formula  case  functional  remark  ΔBE(Al 2p3/2) vs. the substrate peak [eV]  initial-state contribution to the Al 2p3/2 core-level shift relative to the substrate peak [eV]  relaxation contribution to the Al 2p3/2 chemical shift with respect to the substrate peak [eV]
bare alpha-Al2O3 (0001)  surface Al atom (bonded to 3 O and H; 0.3 Å above the adsorbate-free surface's top heavy atom) beside intact adsorbed SiHMe3, coverage = 0.73/nm2  r²SCAN ΔSCF on r²SCAN+rVV10 geometries  its lab check passed, but had no case like this; at best metastable, as a reacted form is lower  -0.14  -0.37  0.23